Q: What does ωB97M-V/SMD//B3LYP-D4 give for aqueous-phase Si–Br bond cleavage by H2O in a SiH$_2$(SiH$_3$)–Br cluster representing silicon after halogen etching (+3 explicit H2O, pure H2O, associative) (remark: this method missed its lab check; no saddle was found, so a constrained structure stands in for it)?
A: The electronic energy of the first transition state relative to the separated reactants (Si-O forms) is -17.1 kJ/mol.

Q: What does ωB97M-V/SMD//B3LYP-D4 give for the aqueous cleavage of the Si-F bond of Si(OSiH3)3-F (a cluster model of fluorinated SiO2) by HO2⁻ (keeping its O-O bond) (3 further explicit waters, etchant at 1 mol/L, associative path) (remark: this method missed its lab check; the vibrations don't confirm a saddle)?
A: The electronic energy of the first transition state relative to the separated reactants (Si-O forms) is -45.7 kJ/mol.

Q: What does ωB97M-V/SMD//B3LYP-D4 give for the aqueous cleavage of the Sn-O bond of Sn(CH3)(OH)2-OSn(OH)2CH3 (a cluster model of a tin-oxo resist) by acetic acid (3 further explicit waters, etchant at 1 mol/L, a path on which the metal first binds the new group) (remark: this method missed its lab check; no saddle was found, so a constrained structure stands in for it; includes the metal's uptake of water; the metal may hold too few waters; forms with a further bridge, which can be much lower, were left out)?
A: The electronic energy of the first transition state relative to the separated reactants (Sn-O forms) is -56.2 kJ/mol and the electronic energy of the second transition state relative to the separated reactants (Sn-O forms and Sn-O breaks) is -74.9 kJ/mol.

Q: What does ωB97M-V/SMD//B3LYP-D4 give for the aqueous cleavage of the Ge-Si bond of Ge(OSiH3)2(SiH3)-SiH3 (a cluster model of SiGe under its native oxide) by F⁻ (3 additional explicit water molecules, 1 M etchant, associative mechanism) (remark: this method missed its lab check; no saddle was found, so a constrained structure stands in for it)?
A: The electronic energy of the first transition state relative to the separated reactants (Ge-F forms) is -30.7 kJ/mol.

Task: estimate the ωB97M-V/SMD//B3LYP-D4 result for the HF-mediated hydrolysis of the Si–Cl bond on halogen-etched silicon in aqueous media (cluster model: SiH(SiH$_3$)$_2$–Cl) (3 additional explicit water molecules, 1 M etchant, associative mechanism) (remark: this method missed its lab check; no saddle was found, so a constrained structure stands in for it).
Answer: electronic energy of the first transition state relative to the separated reactants (Si-O forms) -19.3 kJ/mol

Q: What does ωB97M-V/SMD//B3LYP-D4 give for water attack on cluster-modeled SiGe (Si(GeH$_3$)$_3$-GeH$_3$) with Si-Ge bond rupture in aqueous solution (direct mechanism in pure water, no adduct, 3 extra explicit H2O) (remark: this method missed its lab check; no saddle was found, so a constrained structure stands in for it)?
A: The electronic energy of the first transition state relative to the separated reactants (Si-O forms, Si-Ge breaks and H transfer) is 97.2 kJ/mol.

Q: What does ωB97M-V/SMD//B3LYP-D4 give for the wet-chemical oxidation of the Ge-Ge bond in a Ge(GeH$_3$)$_2$F-GeH$_3$ cluster representing germanium by aqueous HO$_2$⁻ (3 additional explicit water molecules, 1 M etchant, stepwise oxidation) (remark: this method missed its lab check; no saddle was found, so a constrained structure stands in for it)?
A: The electronic energy of the first transition state relative to the separated reactants (Ge-O forms) is -34.2 kJ/mol.